Simulation summary

We ran DFT-r2SCAN on a freestanding sheet of PtPdSe2TeS and found that its mixing energy relative to isostructural PtPdSe2S2 and PtPdSe2Te2 sheets is 7.690 meV atom⁻¹.